Calculated properties

r²SCAN + T-matrix and Boltzmann transport run on cubic boron arsenide, yttrium incorporated on the boron sublattice, RTA at 300 K, 1×10²⁰ cm⁻³ defects in the +2 charge state, Y displaced from the lattice site on relaxation, without phonon–carrier scattering (remark: this method missed its lab check on dopants that give free carriers; rough, as its electronic state depends on the k-points; sensitive to a small gap between the defect's levels) finished: phonon frequency f_50 at 50% of the accumulated κph = 1.6 THz, phonon MFP Λ at κ_cum/κL = 50% = 350 nm